gas-phase reaction ZnH(iPr) → ZnH + iPr; ωB97M-V//PBE0-D3(BJ) (remark: this method missed its lab check); bond dissociation enthalpy at 298 K 260.1 kJ mol⁻¹; reaction free energy at 298 K and 1 bar 211 kJ mol⁻¹; reaction free energy at 500 K and 1 bar 179 kJ mol⁻¹; reaction free energy at 700 K and 1 bar 147 kJ mol⁻¹
reaction Ru(C6H6)* → Ru(cyclo[CCHCHCHCHCH])* + H* on Ru(10-11); rev-vdW-DF2 (remark: this method missed its lab check); activation energy (E<sub>a</sub>) relative to the adsorbed reactant state 0.79 eV
clean (100)-oriented TiN surface, (1-ethyl-1,4-cyclohexadiene)(ethylbenzene)ruthenium adsorbed on a full inhibitor layer of pyridine (bound by pyridine → C5H4N* + ½ H2; 4.5 per nm²), 1.78 nm² supercell; rev-vdW-DF2//r2SCAN+rVV10 (remark: not checked against measurements; its electronic state is in doubt); molecular ΔE<sub>ads</sub> (negative for binding) -0.53 eV
a shorted capacitor of tetragonal (P4mm) BaTiO3 (001) between Co-ended CoAl(001) electrodes, 16 cation planes thick, ending in TiO2 below and BaO above, CsCl-type CoAl strained to fit the film, abrupt single-domain model, polarized away from the top interface; LDA on r2SCAN+rVV10 geometries (remark: the same calculation in HSE06 missed its lab check; sensitive to spin; carriers spilled into the film in r2SCAN+rVV10, so barriers and fields reflect a pinned band edge, not the interface); electron barrier Φ<sub>e</sub> at the interface with negative bound polarization charge 0.34 eV; electron Schottky barrier height with polarization pointing toward the interface -0.17 eV; Φ<sub>p</sub> (P pointing away from the interface) 1.42 eV; hole injection barrier at the electrode to which the polarization points 1.94 eV
clean Si(001)-2×1, reaction SbH3(g) → SbH2* + H* (dissociative adsorption) at the two atoms of one dimer (bare Ge and bare Ge), 2.36 nm² cell; HSE06-D3(BJ)//r2SCAN+rVV10 (remark: not checked against measurements); E<sub>ads</sub> of the unreacted molecule (negative = bound) -1.14 eV; reaction energy relative to the separated reactants -2.21 eV
MoO<sub>2</sub>(NH)Br* → MoO<sub>2</sub>NBr* + H* on the Mo/N-terminated β-Mo<sub>2</sub>N(001) surface; harmonic transition-state theory on rev-vdW-DF2 (remark: this method missed its lab check on barriers); log10 of the reverse reaction rate per site in s⁻¹ at unit coverages and 300 °C 1.5
β-trisilicon tetranitride (#176), V<sub>Si</sub> defect, charge 0, spin 1, about Cs symmetry, nucleus: Si with 4 N at 1.73 to 1.74 Å, 4.38 Å from the atom with the most spin, mean of 2 alike; HSE (remark: the isotropic part lacks core polarization); ²⁹Si isotropic hf coupling (A<sub>xx</sub> + A<sub>yy</sub> + A<sub>zz</sub>)/3 -2.11 MHz; axial spin-dipolar term b of the ²⁹Si A-tensor (A∥ = a<sub>iso</sub> + 2b) -0.39 MHz
gas-phase ion-pair formation e⁻ + GeH2(NHMe2) → GeH(NHMe2)⁺ + H⁻ + e⁻; ωB97M-V//ωB97X-D3(BJ) (remark: not checked against measurements); thermodynamic energy threshold E<sub>thr</sub> at 0 K 8.27 eV
SiH<sub>4</sub> + HI → SiH<sub>3</sub>I + H<sub>2</sub> (gas-phase protonolysis); ωB97X-D3(BJ); ΔS<sub>r</sub>(T = 298 K, P = 1 bar) -10.0 J/(mol K); ZPE contribution to the enthalpy of reaction -3.1 kJ mol⁻¹
NH<sub>2</sub>/NH<sub>3</sub>-terminated AlN(0001), with NH<sub>2</sub> on 3/4 and NH<sub>3</sub> on 1/4 of the topmost Al atoms, reaction N-H* + HfCl4 → N-HfCl3* + HCl, 1.00 nm² surface unit cell, gas-phase pressure of 10 Pa; transition-state theory on rev-vdW-DF2//r2SCAN+rVV10 (remark: this method missed its lab check on sticking probabilities; the polar slab has an unscreened field); log10 of the site-normalized net reaction rate in s⁻¹ at 150 °C, with competing channels neglected 3.2; log10 of the site-normalized net reaction rate in s⁻¹ at 250 °C, with competing channels neglected 2.5; log10 of the site-normalized net reaction rate in s⁻¹ at 350 °C, with competing channels neglected 1.8; log10 of the site-normalized net reaction rate in s⁻¹ at 450 °C, with competing channels neglected 1.4
bcc Mo symmetric tilt Σ9 (114)/[1-10] GB with Sc solute, one solute per 0.84 nm² of GB, occupying the most loosely packed Mo site; r²SCAN (remark: this method missed its lab check); segregation energy from substitutional solution in bulk molybdenum (negative when the solute is bound) -1.38 eV
second transition state in the aqueous oxidation of the Si-Ge bond of SiH2(GeH3)-GeH3 (a cluster model of SiGe) by H2O2 with F⁻, 3 further explicit waters, etchant at 1 mol/L, its parts already together, multistep oxidation; at this point: Ge-O forms, Si-Ge breaks, O-O breaks and H transfer; ωB97M-V/SMD//B3LYP-D4; Si-Ge WBO (bond to leaving group) 0.61; q<sub>IAO</sub>(central Si) 0.64 e; IAO partial charge of the leaving germanium atom 0.07 e